[HSE06] BaCa2O3 [P-3m1]: calculated direct band gap = 4.07 eV